Simulation summary

r2SCAN+rVV10 predicts that PoO(OH)2 [P212121, orthorhombic] has a calculated least direct gap with spin-orbit coupling of 2.77 eV.
r2SCAN+rVV10 predicts that LiTlPbCl6 [P-31c, trigonal] has a calculated least direct gap with spin-orbit coupling of 2.16 eV.
r2SCAN+rVV10 predicts that Ba3Sb2 (tribarium diantimonide) [P-3m1, trigonal] has a calculated least direct gap with spin-orbit coupling of 0.71 eV.
r2SCAN+rVV10 predicts that Cs3PbCd2Cl9 [P-3m1, trigonal] has a calculated least direct gap with spin-orbit coupling of 3.46 eV.